[TASK] interstitial C near the SiO2/4H-SiC interfaces on both polar faces, interface 2, 4H-SiC (000-1) (C face)/amorphous SiO2, d = 2.2 Å into the SiO2, in the +2 charge state bonded to 2 O + 1 Si, in the -2 charge state to 1 O + 2 Si (remark: one site in one model; a metastable level in HSE06; includes a wider rearrangement of the stack; the same calculation in HSE06 missed its lab check): defect level (+1/0) above E_V of 4H-SiC = 0.50 eV